DFT results

When Co21Sn2B6 (space group Fm-3m) (at 300 K) is calculated with r²SCAN (remark: metallic, and in good metals electrons carry most of the heat; the lattice part leaves out scattering by electrons, so may be too high), the lattice thermal conductivity κL is 5.5 W/(m K), the isotope-pure lattice thermal conductivity (LTC) is 5.5 W/(m K), the lattice thermal conductivity at a grain size of 100 nm is 3.9 W/(m K), the phonon thermal diffusivity Dph is 1.5 mm²/s, the isochoric volumetric heat capacity is 3.55 MJ/(m³ K) and the heat-capacity-weighted anharmonic phonon linewidth as a percentage of frequency is 1.1.